compound	case	theory	remark	result
a-SiO<sub>2</sub> (4.1 OH/nm²)	reaction [C6H5O]* + HfCl4 → Cl* + [C6H5O]HfCl3 at a full inhibitor layer of phenol (bound by phenol + OH* → C6H5O* + H2O; 4.1 per nm²), less one molecule per cell,, 1.45 nm² of surface per supercell	ωB97M-V//r²SCAN+rVV10	not checked against measurements; one patch of a glass that a learned potential made; the slab has a lower form	reaction energy from the separated reactants to the adsorbed products -0.23 eV; overall reaction energy, separated reactants to separated products 0.69 eV
pristine TiN(100)	reaction Ru(tmm)(CO)3 → Ru(tmm)(CO)2* + CO* (Ru(tmm)(CO)3 = tricarbonyl(trimethylenemethane)ruthenium) at a full inhibitor layer of phenylphosphonic acid (bound by PhPO3H2 → PC6H6O3* + ½ H2; 4.5 per nm²), 1.78 nm² of surface per supercell	r²SCAN+rVV10	not checked against measurements; from a constrained structure, not a true saddle	energy of the transition state with respect to the separated reactants 3.82 eV; transition-state energy difference between the inhibited and uninhibited surfaces (inhibited − uninhibited, each at its best site) 4.59 eV